Simulation summary

According to r2SCAN+rVV10, the band of the rock of CH3 bonded to N (mixed with the antisymmetric N-C stretch of CH3 bonded to N; bend of OH bonded to Si; the 3rd highest in wavenumber of 3 such; one mode per cell) at the reacting site before the step O-Mo(NMe2)3* → O-MoH(NMe2)2* + MeN=CH2 (earlier: Mo(NMe2)4 binds at O-H and loses NMe2 as HNMe2) on hydroxylated α-cristobalite SiO2(101) (single silanols, 4.9 OH/nm²) (1.6 nm² cell) (remark: such values missed their lab check in r2SCAN+rVV10) has an ω_harm of 1028 cm^-1.